crystal	symmetry	case	theory	remark	result
Mg6VFeO8	P4/mmm	-	LDA	-	density of states within about 0.4 eV of the Fermi level 0.300 states/eV per atom; spin polarisation near the Fermi level -14.39 %; largest spin moment on one atom 3.329 μB
Ge6STe5	Pm	neutral tellurium-site vacancy (site 4 of 5), relative to the pure elements, supercell of 24 atoms	HSE06	doubtful: it includes the strain energy of another functional's geometry	defect formation energy 1.8 eV